First-principles data

LDA predicts that Ba2BiTaO6 in I4/m has a density of 8.257 g/cm³, a mean distance to the nearest neighbour of 2.168 Å, a lattice constant a of 5.961 Å, a lattice constant c of 8.610 Å and a mean distance from the Ba site to its 4 nearest neighbours of 2.735 Å. PBEsol gives ZrHf$_3$O$_8$ in #47 a density of 8.336 g/cm³, a mean distance to the nearest neighbour of 2.085 Å, a lattice constant a of 3.220 Å, a lattice constant b of 6.830 Å, a lattice constant c of 6.836 Å and a mean distance from the Hf site to its 6 nearest neighbours of 2.086 Å. Measurements on YAlO3 (orthorhombic, Pnma) find a density of 5.35 g/cm³ (single crystal, undoped). PBE gives yttrium monoaluminate (YAlO$_3$) in #167 a density of 5.254 g/cm³, a mean distance to the nearest neighbour of 1.975 Å, a lattice constant a of 5.305 Å, a lattice constant c of 12.75 Å and a shortest distance from Al to another atom of 1.908 Å. LDA gives Zn$_3$SeTe$_2$ in #156 a density of 5.885 g/cm³, a mean distance to the nearest neighbour of 2.496 Å, a lattice constant a of 4.136 Å, a lattice constant c of 10.10 Å and a mean distance from the Zn site to its 4 nearest neighbours of 2.532 Å. r²SCAN gives CaCdSi$_2$O$_6$ in #15 a density of 4.147 g/cm³, a mean distance to the nearest neighbour of 1.743 Å, a lattice constant a of 10.09 Å, a lattice constant b of 9.430 Å, a lattice constant c of 5.275 Å and a β of the conventional cell of 103.4 °. PBE gives NiSnN$_2$ in #156 a density of 6.521 g/cm³, a mean distance to the nearest neighbour of 2.015 Å, a lattice constant a of 3.255 Å, a lattice constant c of 5.699 Å and a mean distance from the Ni site to its 4 nearest neighbours of 1.976 Å. PBE predicts that ZnCd3Se4 in P-43m has a density of 5.338 g/cm³, a mean distance to the nearest neighbour of 2.567 Å, a lattice constant a of 6.069 Å and a mean distance from the Se site to its 4 nearest neighbours of 2.630 Å. PBEsol gives Zr$_2$TiN$_3$ in #10 a density of 6.823 g/cm³, a mean distance to the nearest neighbour of 2.190 Å, a lattice constant a of 5.454 Å, a lattice constant b of 3.153 Å, a lattice constant c of 7.709 Å and a β of the conventional cell of 90.06 °. PBEsol predicts that Ge$_2$SnN$_4$ in #6 has a density of 5.572 g/cm³, a mean distance to the nearest neighbour of 1.868 Å, a lattice constant a of 8.227 Å, a lattice constant b of 3.194 Å, a lattice constant c of 8.250 Å and a β of the conventional cell of 118.4 °. LDA predicts that RuCuAl2 in P4/mmm has a density of 7.102 g/cm³, a mean distance to the nearest neighbour of 2.544 Å, a lattice constant a of 3.021 Å, a lattice constant c of 5.601 Å and a mean distance from the Cu site to its 14 nearest neighbours of 2.734 Å. Experimentally, unstrained VB (Cmcm) has a density of 5.6 g/cm³. LDA gives vanadium monoboride (VB) in #225 (uniaxial [110] strain of -1.5%) a density of 5.531 g/cm³, a mean distance to the nearest neighbour of 2.097 Å, a shortest distance from B to its first shell of neighbours of 2.097 Å, a longest distance from B to its first shell of neighbours of 2.108 Å and a mean transverse strain of 0.426 %. PBEsol predicts that Ba3GeO4 in Pm-3m has a density of 5.862 g/cm³, a mean distance to the nearest neighbour of 2.688 Å, a lattice constant a of 5.376 Å and a mean distance from the O site to its 6 nearest neighbours of 2.688 Å.